Calculated properties

1. Ho2Cu2O2SeS in No. 99: r2SCAN electron density of states mass 0.33 m_e, effective density of conduction states at 300 K 4.7e+18 per cm³, distance to the next conduction band 0.60 eV, hole mass 0.95 m_e, hole density of states mass 2.7 m_e, effective density of valence states at 300 K 1.1e+20 per cm³
2. K4ZnCl6 in No. 167: r2SCAN+rVV10 electron density of states mass 0.52 m_e, effective density of conduction states at 300 K 9.3e+18 per cm³, distance to the next conduction band 0.75 eV, hole mass 7.4 m_e, hole density of states mass 12 m_e, effective density of valence states at 300 K 1e+21 per cm³
3. CdZn3O4 in No. 31: r2SCAN electron density of states mass 0.16 m_e, effective density of conduction states at 300 K 1.6e+18 per cm³, distance to the next conduction band 4.00 eV, hole mass 1.8 m_e, hole density of states mass 2.6 m_e, effective density of valence states at 300 K 1e+20 per cm³
4. RbK5Bi2 in No. 156: r2SCAN+rVV10 electron density of states mass 0.11 m_e, effective density of conduction states at 300 K 9.5e+17 per cm³, distance to the next conduction band 1.93 eV, hole mass 5.0 m_e, hole density of states mass 12 m_e, effective density of valence states at 300 K 1.1e+21 per cm³